Computed values

Crystal, Symmetry, Case, Method, Remark, Highest phonon wavenumber at q = 0 (without LO–TO splitting) [cm^-1]
IrRh, "P-6m2, no. 187", -, HISS, without LO-TO splitting, 188
PbGe3Si, "Imm2, no. 44", -, PET-OMAD-S (machine-learned potential), without LO-TO splitting, 429
YZr2NbO8, "I-4, no. 82", -, DFT-PBEsol, without LO-TO splitting, 771
ZrNiCuAl, "F-43m, no. 216", "(001) biaxial strain, ε = +1.5%", EAM (force field), without LO-TO splitting, 256
Hf3TaCN3, "Pm-3m, no. 221", -, SevenNet-l3i5 (machine-learned potential), without LO-TO splitting, 586
NbNi5, "F-43m, no. 216", external pressure of 2 GPa, hybrid DFT (HSE06), without LO-TO splitting, 458
Sc2NiAg, "Fm-3m, no. 225", -, DFT-PBEsol, without LO-TO splitting, 240
AgNCO, "Cmcm, no. 63", -, r2SCAN+D3(BJ), without LO-TO splitting, 2182